DFT results

According to r2SCAN meta-GGA, Pd3Be in Cmcm (remark: not checked against measurements) has a Pd-s fraction of the projected DOS at the Fermi energy of 20 %, a PDOS_Pd-p(E_F)/ΣPDOS(E_F) of 3 %, a Pd d-state weight in the summed PDOS at E_F of 71 %, a Be-s fraction of the projected DOS at the Fermi energy of 5 % and a PDOS_Be-p(E_F)/ΣPDOS(E_F) of 2 %.
At the r2SCAN meta-GGA level, GaPtZr in P-62m (remark: not checked against measurements; the lattice has imaginary phonons at 295 K in one or more functionals) shows a Ga-s fraction of the projected DOS at the Fermi energy of 2 % and a PDOS_Ga-p(E_F)/ΣPDOS(E_F) of 17 %.